First-principles data

With PBEsol, we obtain for monoclinic SnGe2 (space group C2/m) a formation energy of 0.04 eV per atom.

With PET-OMat-S (machine-learned potential), we obtain for monoclinic Ag4TeSe3S2 (space group Cm) a formation energy of -0.01 eV per atom.